compound, symmetry, method, result
AcCrPuO6, P-31c, r2SCAN+U, Cr 3d electron count per atom (filled states) 4.0; normalized first moment of the occupied Cr 3d projected density of states about the VBM -2.37 eV; Ac 6d electron count per atom (filled states) 0.9; normalized first moment of the occupied Ac 6d projected density of states about the VBM -3.54 eV; Ac 5f electron count per atom (filled states) 0.4; normalized first moment of the occupied Ac 5f projected density of states about the VBM -2.85 eV
triclinic Sn(IO₃)₄, "P1̄, triclinic", r2SCAN+rVV10, Sn 5s electron count per atom (filled states) 0.6; normalized first moment of the occupied Sn 5s projected density of states about the VBM -7.37 eV; Sn 5p electron count per atom (filled states) 0.9; normalized first moment of the occupied Sn 5p projected density of states about the VBM -4.94 eV; I 5p electron count per atom (filled states) 2.2; normalized first moment of the occupied I 5p projected density of states about the VBM -5.15 eV
trigonal Ac₃CuMn₂O₉, "P3̄m1, trigonal", r2SCAN+U, Cu 3d electron count per atom (filled states) 9.4; band center ε_3d − E_F of occupied Cu states -3.04 eV; Mn 3d electron count per atom (filled states) 4.8; band center ε_3d − E_F of occupied Mn states -4.64 eV; Ac 6d electron count per atom (filled states) 1.0; band center ε_6d − E_F of occupied Ac states -4.12 eV
tetragonal K₃Cr₂Cl₇, "I4/mmm, tetragonal", r2SCAN+U+rVV10, K 3p electron count per atom (filled states) 6.0; band center ε_3p − E_F of occupied K states -14.31 eV; Cr 3d electron count per atom (filled states) 4.6; band center ε_3d − E_F of occupied Cr states -2.62 eV; Cl 3p electron count per atom (filled states) 5.6; band center ε_3p − E_F of occupied Cl states -4.35 eV
monoclinic Zn₂MnCl₆, "C2/c, monoclinic", r2SCAN+U+rVV10, Zn 3d electron count per atom (filled states) 10; normalized first moment of the occupied Zn 3d projected density of states about the VBM -5.54 eV; Mn 3d electron count per atom (filled states) 5.2; normalized first moment of the occupied Mn 3d projected density of states about the VBM -2.67 eV; Cl 3p electron count per atom (filled states) 5.6; normalized first moment of the occupied Cl 3p projected density of states about the VBM -2.19 eV
hexagonal ScNi₂In, "P6₃/mmc, hexagonal", DFT (r2SCAN), In 5p electron count per atom (filled states) 2.7; band center ε_5p − E_F of occupied In states -2.89 eV
triclinic Eu₂AmMoO₆, "P1̄, triclinic", r2SCAN+U, Am 5f electron count per atom (filled states) 6.2; band center ε_5f − E_F of occupied Am states -1.19 eV; Mo 4d electron count per atom (filled states) 3.8; band center ε_4d − E_F of occupied Mo states -4.40 eV; O 2p electron count per atom (filled states) 4.8; band center ε_2p − E_F of occupied O states -4.32 eV
C19H17NaO19Zn3, P1, r2SCAN+rVV10, O 2p electron count per atom (filled states) 4.9; normalized first moment of the occupied O 2p projected density of states about the VBM -3.27 eV